DFT results

zinc-blende gallium(III) arsenide, Na-on-Ga substitution (Na_{Ga}), charge -1, spin 1/2, about C3v symmetry, nucleus: As with 3 Ga at 2.40 to 2.41 Å and 1 Na at 2.65 Å, 4.55 Å from the atom with the most spin, mean of 3 alike | hybrid DFT (HSE06) (remark: the isotropic part lacks core polarization; in a test radical the isotropic part was over 25% off the all-electron value) | ⁷⁵As hyperfine principal component A_1 (ordered by increasing magnitude): 2.93 MHz | ⁷⁵As hyperfine principal component A_2 (ordered by magnitude): 3.23 MHz | largest-magnitude principal value of the ⁷⁵As hyperfine tensor: 19.8 MHz